Calculated properties

Crystal	Symmetry	Method	Volume [Å³ per atom]
Zn4Se2STe	Pm, no. 6	Stillinger-Weber (force field)	24